According to DFT (PBEsol), calcium aluminum gallium oxide (CaAl2Ga2O7) (P-1, triclinic) has a highest zone-center phonon frequency of the computed cell of 861.5 cm-1 and an excess enthalpy over a mechanical mixture of C2/c CaGa4O7 and C2/c CaAl4O7 of 3.450 meV per atom.
According to r²SCAN-L, Zr2N2Te (P63/mmc) (at 5 GPa) has a mean atomic volume of 16 Å³ per atom.
At the DFT (PBEsol) level, WRh5 intermetallic (P-62m, hexagonal) shows a second-order elastic constant C33 of 573.5 GPa, a second-order elastic constant C44 of 115.2 GPa, a polarization-averaged intraband plasma energy of 5.163 eV, a bare in-plane plasma frequency ωp,ab of 4.617 eV, an ωp ∥ c of 6.109 eV and a (ρλ)_avg over directions of 7.742 10⁻¹⁶ Ω m².
At the GW (G₀W₀@HSE06) level, Ga4BAs3Sb2 (Cm, monoclinic) shows a calculated energy band gap of 1.1 eV.
According to DFT (r2SCAN), PbGeO4 (P21/c) has a highest zone-center phonon frequency of the computed cell of 715.4 cm-1.
At the PET-MAD-S 1.6 (machine-learned potential) level, A15 V3Ga (biaxially strained by +3% in the (001) plane) shows an E_strain of 15.13 meV per atom and a direction-averaged in-plane stress σip (positive for tension) of 6.420 GPa.
At the DFT (r2SCAN) level, AgCuAl2 intermetallic (I-4m2, tetragonal) shows an ab-plane ρ × λ of 7.855 10⁻¹⁶ Ω m².
According to hybrid DFT (HSE06), Ag2ZnSiSSe3 (Cm) (-0.8% biaxial strain in the (100) plane) has a mean atomic volume of 23 Å³ per atom.